Simulation summary

Hf3SiC2 (space group P63/mmc), compare: mixture
functional: RPBE
V0 (RPBE): 14.90 A^3/atom
ΔEf (RPBE): -0.807 eV per atom